Calculated properties

Crystal, Symmetry, System, Method, Result, experiment
Rb2PdH6, "Fm-3m, #225", -, GGA-PBEsol, lowest q = 0 optical phonon frequency ν_opt (minus sign if imaginary) 74.82 1/cm; one-third of the trace of the high-frequency dielectric tensor 2.849; zero-frequency electronic refractive index (directional average) 1.688; Δn (n_e − n_o) 0.000, -
CdZn4Se2Te3, "R3m, #160", -, Stillinger-Weber (force field), lowest q = 0 optical phonon frequency ν_opt (minus sign if imaginary) 33.09 1/cm, -
BaB2SiTe6, "P1, #1", -, PET-MAD-S 1.6 (machine-learned potential), lowest q = 0 optical phonon frequency ν_opt (minus sign if imaginary) 45.44 1/cm, -
BN, "Fmm2, #42", +1.8% shear strain between [001] and [010], rVV10, lowest q = 0 optical phonon frequency ν_opt (minus sign if imaginary) 750.5 1/cm, -
rocksalt MgSe, "Fm-3m, #225", +3.6% uniaxial strain along [001], GGA-PBEsol, lowest q = 0 optical phonon frequency ν_opt (minus sign if imaginary) 115.5 1/cm; one-third of the trace of the high-frequency dielectric tensor 6.648; zero-frequency electronic refractive index (directional average) 2.578; Δn (n_e − n_o) 0.029, "unstrained MgSe (rock salt, Fm-3m): refractive index = 2.44 (at 589 nm); unstrained MgSe (rock-salt, Fm-3m): electronic permittivity = 5.95"
Ta2C, P-31m, -, GGA-PBEsol, lowest q = 0 optical phonon frequency ν_opt (minus sign if imaginary) 115.2 1/cm, -
Rh4IrAl5, P4/mmm, -, PET-OMat-S (machine-learned potential), lowest q = 0 optical phonon frequency ν_opt (minus sign if imaginary) 68.43 1/cm, -
Cs2RbKF4, "P2/m, #10", -, GGA-PBEsol, lowest q = 0 optical phonon frequency ν_opt (minus sign if imaginary) 45.66 1/cm; one-third of the trace of the high-frequency dielectric tensor 2.285; zero-frequency electronic refractive index (directional average) 1.512, -
Cu3Au-type VPt3, -, +1.5% uniaxial strain along [001], MEAM (force field), lowest q = 0 optical phonon frequency ν_opt (minus sign if imaginary) 121.1 1/cm, -
Zn3BiI3, "Pm, #6", -, GGA-PBEsol, lowest q = 0 optical phonon frequency ν_opt (minus sign if imaginary) 21.51 1/cm, -
KYF4, "P4/mmm, #123", -, LDA, lowest q = 0 optical phonon frequency ν_opt (minus sign if imaginary) 139.9 1/cm, -
SiCl3, "R-3, #148", at 6 GPa, optPBE-vdW, lowest q = 0 optical phonon frequency ν_opt (minus sign if imaginary) 61.32 1/cm, -